DFT results

Formula	Symmetry	Case	Method	Remark	Drop in κ_lat at T = 300 K [%]	Increase in inverse thermal conductivity at 300 K [m K/kW]
3C-SiC	F-43m	Mg at an interstitial site, 1×10²⁰ cm⁻³ of defects in the +2 charge state, neglecting phonon-carrier scattering	PBEsol (partly with r2SCAN force constants) + T-matrix and Boltzmann transport	the same calculation in r2SCAN missed its lab check on dopants that give free carriers; the defect's scattering is probably a little low; may not be converged in the phonon mesh	47	1.8